hexagonal GeNi6Zn2 (P-62m), O_i⁰, 27-atom simulation cell
functional: DFT (LDA)
near-Fermi-level density of states (DOS, window half-width ≈ 0.4 eV): 0.850 states/eV per atom

tetragonal Ag12InSn3 (P4/mmm), Vac_Ag⁰ (site 4 of 5), 32-atom simulation cell
functional: DFT (LDA)
near-Fermi-level density of states (DOS, window half-width ≈ 0.4 eV): 0.337 states/eV per atom

fluorite-type CoSi2, Na_Si, 1 out of 16
functional: DFT (r2SCAN)
near-Fermi-level density of states (DOS, window half-width ≈ 0.4 eV): 0.399 states/eV per atom

MnFe2Si (Fm-3m), Cr substituting for Si, 1 in 8
functional: r2SCAN+rVV10
remark: doubtful: the run may have ended in a false, metastable or unconverged electronic or spin state
near-Fermi-level density of states (DOS, window half-width ≈ 0.4 eV): 0.967 states/eV per atom
degree of spin polarisation around E_F: -6.42 %
net spin magnetic moment per cell: 41.81 μ_B
maximum atom-resolved spin moment: 2.539 μ_B

tetragonal AgCu3Sb4Sr2 (P-4m2), Vac_Sr⁰, 40-atom simulation cell
functional: HSE03
near-Fermi-level density of states (DOS, window half-width ≈ 0.4 eV): 0.311 states/eV per atom

tetragonal AgPd9Sn2 (P4/mmm), Vac_Sn⁰, 24-atom simulation cell
functional: HSE12s
near-Fermi-level density of states (DOS, window half-width ≈ 0.4 eV): 0.606 states/eV per atom

A15 AuV3, In_Au, 1 out of 8
functional: MS-PBEl
near-Fermi-level density of states (DOS, window half-width ≈ 0.4 eV): 1.284 states/eV per atom

tetragonal LuPt2Si2 (P4/nmm), Y_Lu, 1 out of 8
functional: r2SCAN+SOC
near-Fermi-level density of states (DOS, window half-width ≈ 0.4 eV): 0.411 states/eV per atom

orthorhombic B3Mn5 (Fmmm), C_B (10-fold site), 1 out of 12
functional: optPBE-vdW
near-Fermi-level density of states (DOS, window half-width ≈ 0.4 eV): 0.870 states/eV per atom
degree of spin polarisation around E_F: 26.62 %
net spin magnetic moment per cell: 25.82 μ_B
maximum atom-resolved spin moment: 1.383 μ_B

tetragonal LaRhScSi2 (I-4m2)
functional: BLYP
near-Fermi-level density of states (DOS, window half-width ≈ 0.4 eV): 0.451 states/eV per atom

tetragonal BaGaMg (P4/nmm)
functional: DFT (LDA)
near-Fermi-level density of states (DOS, window half-width ≈ 0.4 eV): 0.729 states/eV per atom

tetragonal AlScZr2 (P4/mmm), Hf_Zr, 6.25% Hf substitution
functional: hybrid DFT (HSE06)
near-Fermi-level density of states (DOS, window half-width ≈ 0.4 eV): 0.856 states/eV per atom